DFT results

At the RPBE//r2SCAN+rVV10 level, a neutral Pb atom on Ge's site in H-terminated Ge(111) (surface cell area 1.25 nm²) (remark: r2SCAN+rVV10 missed its lab check) shows a surface segregation energy relative to the eighth atomic layer (negative when favoured) of 0.16 eV, an energy of segregation from the 8th to the 2nd atomic layer (negative when favoured) of -0.03 eV, a segregation energy to the third atomic layer, referenced to the eighth layer (negative if favorable) of -0.07 eV and a segregation energy from layer 8 to layer 4, negative if favorable of -0.02 eV.
According to RPBE//r2SCAN+rVV10, a neutral Te atom on Ge's site in H-terminated Ge(111) (surface cell area 1.25 nm²) (remark: r2SCAN+rVV10 missed its lab check) has a surface segregation energy relative to the eighth atomic layer (negative when favoured) of 0.97 eV, a segregation energy from layer 8 to layer 4, negative if favorable of 0.07 eV and a segregation energy from layer 8 to the surface layer, with the site's H released as ½ H2 gas (negative if favorable) of -1.75 eV.
According to rev-vdW-DF2//r2SCAN+rVV10, a neutral S atom on C's site in H-terminated diamond(111) (surface cell area 0.88 nm²) (remark: r2SCAN+rVV10 missed its lab check; a carrier lies partly on the slab's underside; its electronic state is in doubt) has a surface segregation energy relative to the eighth atomic layer (negative when favoured) of -5.61 eV, a segregation energy from layer 8 to layer 4, negative if favorable of -0.30 eV and a segregation energy from layer 8 to the surface layer, with the site's H released as ½ H2 gas (negative if favorable) of -5.96 eV.